First-principles data

Calculations on Ca2PbI6 (space group No. 162) with HISS+SOC yield a mean electron mass of 0.83 electron masses.